DFT results

According to revPBE, ScAuGa intermetallic (P6₃mc, no. 186) has an energy of formation of -0.73 eV/atom. At the PBEsol on HSE06 bands+SOC level, beryllium telluride (BeTe) (F4̄3m, no. 216) (at 4 GPa) shows an electron mobility at 300 K (mean over directions) of 640.5 cm²/(V s) and a hole mobility at 300 K (mean over directions) of 886.4 cm²/(V s). In the lab, BeTe (zincblende, F-43m) at ambient pressure shows a hole mobility of 20 cm²/(V s) (298 K).